La₂HFCl₄ (No. 12)
functional: PBEsol+D3(BJ)
remark: doubtful: it includes the strain energy of another functional's geometry
E_mix (ref. LaHCl₂ and LaFCl₂, both P63/mmc): 3.893 meV per atom

La₄H₃FCl₈ (No. 44)
functional: r2SCAN+D3(BJ)
E_mix (ref. LaHCl₂ and LaFCl₂, both P63/mmc): 2.892 meV per atom